First-principles data

a-Ga2O3, O atom (bonded to 3 Ga; 2.98 Å from the defect) at interstitial H (charge -1; as a hydroxyl; nearest metals Ga at 2.4 Å, Ga at 2.6 Å, Ga at 2.8 Å, Ga at 2.8 Å and Ga at 2.9 Å) by r2SCAN (remark: not checked against measurements; a learned potential made the glass; metals trap two of the electrons; without the cell's charged background, about 0.2 eV higher per unit of positive charge; with the core hole its sign may differ) → initial-state O 1s binding-energy shift (relative to its element's mean in the defect-free film) -0.16 eV, initial-state O 1s binding-energy shift (relative to the same atom without the defect) -0.18 eV
amorphous In-Ga-Zn-O (In:Ga:Zn = 2:3:1), O atom (bonded to 4 In; 2.50 Å from the defect) at an O vacancy with one H 6.0 Å away (charge -1; as H on metal; the missing O was bonded to 1 In and 2 Ga; the metals nearest to the vacant site are In at 2.0 Å, Zn at 2.3 Å, Ga at 2.5 Å, Ga at 3.0 Å and In at 3.1 Å) by r2SCAN (remark: not checked against measurements; a learned potential made the glass; it may ionize in a larger cell; metals trap two of the electrons, and in HSE06 such forms are almost never as stable as charge +1; without the cell's charged background, about 0.2 eV higher per unit of positive charge; with the core hole its sign may differ) → initial-state O 1s binding-energy shift (relative to its element's mean in the defect-free film) 0.32 eV, initial-state O 1s binding-energy shift (relative to the same atom without the defect) -0.05 eV